First-principles data

- sphalerite-type GaN with Li and Ta occupying 16.7% and 16.7% of the cation sublattice, respectively, zero pressure, one Ga$_{32}$Li$_8$Ta$_8$N$_{48}$ SQS: HSE06 on r²SCAN+rVV10 geometries (remark: not checked against measurements) highest filled level relative to the wurtzite phase's (aligned at the anions) -0.49 eV, lowest empty level relative to the wurtzite phase's (aligned at the anions) 0.10 eV
- H-terminated Si(110) (apart from the reaction site), band of the Si-H stretch of SiH bonded to Ge and two Si (one mode per cell) beside the reacting site before the step SiH2Cl2(g) → SiH2Cl* + Cl* (at two bonded surface atoms (bare Si and bare Ge)), 1.3 nm² supercell: rev-vdW-DF2 mean length of the stretching bonds 1.511 Å
- free-standing (10$\bar{1}$1) film of 6 cation layers cut from hexagonal (P-3m1) La$_2$O$_3$, Miller indices referred to a 3.9 × 3.9 × 6.1 Å cell, 2×1 surface cell, 3 H$_2$O adsorbed per 55 Å² cell on each surface: r²SCAN+rVV10 (remark: not checked against measurements) mean bond length of O bound to 3 cations (at the surface) 2.28 Å, mean Bader charge of O bound to 3 cations (at the surface) -1.32 e, mean bond length of O bound to 4 cations (at the surface) 2.39 Å, mean Bader charge of O bound to 4 cations (at the surface) -1.35 e, mean bond length of OH bound to 2 cations (at the surface) 2.58 Å, mean Bader charge of OH bound to 2 cations (at the surface) -0.77 e
- gas-phase ion-pair formation e⁻ + CoCp(NMe3) → Co(NMe3)⁺ + Cp⁻ + e⁻: r²SCAN-D4//ωB97X-D3(BJ) (remark: not checked against measurements; an electronic state is unsure) thermochemical threshold energy at 0 K 7.72 eV